compound; symmetry; case; functional; remark; result
trigonal Au₃Cu₄InSn₈; No. 156; -; r2SCAN+D3(BJ)-ATM; -; density of electronic states g(E) within roughly 0.4 eV on either side of the Fermi level 0.379 states/eV per atom
tetragonal La₂Rh₃ZnGe₄; No. 115; neutral germanium vacancy defect (v(Ge)) (site 3 of 3), 30-atom cell; BEEF-vdW; -; density of electronic states g(E) within roughly 0.4 eV on either side of the Fermi level 0.626 states/eV per atom
Sr2Au3Ga6; P31m; neutral Sr vacancy, 33-atom cell; OFR2; -; density of electronic states g(E) within roughly 0.4 eV on either side of the Fermi level 0.414 states/eV per atom
Co2In2SnBi; Cm; -; HSE06; -; density of electronic states g(E) within roughly 0.4 eV on either side of the Fermi level 0.503 states/eV per atom
6R-TaS2; R3m; -; HSE06; doubtful: a reported test of magnetic order or of stability may not show what is said of it; density of electronic states g(E) within roughly 0.4 eV on either side of the Fermi level 0.425 states/eV per atom
Sc8Te; P-62m; neutral Sc vacancy (11-fold site), 27-atom cell; PBEsol; -; density of electronic states g(E) within roughly 0.4 eV on either side of the Fermi level 1.291 states/eV per atom
tetragonal PdCuSn; No. 139; neutral antisite copper on the tin sublattice (Cu(Sn)), 30-atom cell; r2SCAN; -; density of electronic states g(E) within roughly 0.4 eV on either side of the Fermi level 0.386 states/eV per atom
Mo15Co; Pm-3m; neutral Co-on-Mo antisite (site 1 of 4), 32-atom cell; r2SCAN; -; "density of electronic states g(E) within roughly 0.4 eV on either side of the Fermi level 0.668 states/eV per atom; spin polarisation near the Fermi level 7.64 %; M_tot per cell 7.194 μB; maximum local spin moment 1.867 μB"
trigonal Ni₆Cu₃Sn₂Sb; No. 164; -; r2SCAN; -; density of electronic states g(E) within roughly 0.4 eV on either side of the Fermi level 0.519 states/eV per atom
orthorhombic Mg₈PdAu₂; No. 71; -; SOGGA; -; density of electronic states g(E) within roughly 0.4 eV on either side of the Fermi level 0.338 states/eV per atom
MnCo4Ga3; R-3m; -; PBEsol; doubtful: the average over energy may be far from the value at the Fermi level itself, and can even change the other way; "density of electronic states g(E) within roughly 0.4 eV on either side of the Fermi level 0.625 states/eV per atom; spin polarisation near the Fermi level 32.80 %"
tetragonal MgCu₅O₈; No. 119; -; N12; not the ground state; "density of electronic states g(E) within roughly 0.4 eV on either side of the Fermi level 1.071 states/eV per atom; maximum local spin moment 0.000 μB"